A Ga atom (bonded to 4 O at 1.80 to 1.89 Å) (the higher in coupling of 2 such) in amorphous InGaZnO<sub>4</sub> (quenched, defect-free, sample ID 7) was studied in HSE06 on r2SCAN geometries (remark: such values missed their lab check; a learned potential made the glass; the sign means little, as η is near 1), where its quadrupole coupling C_Q of ⁷¹Ga equals 13.2 MHz.